Computed values

| formula | case | theory | remark | result |
|---|---|---|---|---|
| diamond (C) | Co_C center, charge 0, spin 1/2, about C2v symmetry, nucleus: Co with 4 C at 1.73 to 1.75 Å, part of the defect and with the most spin | DFT-HSE06 | not checked against measurements | ⁵⁹Co nuclear quadrupole coupling constant -164 MHz; asymmetry parameter η 0.27 |
| hexagonal La2O3 | Co_La center, charge 0, spin 2, about Cs symmetry, nucleus: Co with 4 O at 1.83 to 1.95 Å, part of the defect and with the most spin | DD-PBE0 on HSE06 geometries | not checked against measurements | ⁵⁹Co nuclear quadrupole coupling constant 138 MHz |
| m-O2Zr | Co_Zr center, charge +2, spin 5/2, about C1 symmetry, nucleus: Co with 6 O at 1.73 to 2.18 Å, part of the defect and with the most spin | r²SCAN on HSE06 geometries | not checked against measurements; a lower, rearranged state exists; the ground state is unsure | ⁵⁹Co nuclear quadrupole coupling constant 133 MHz |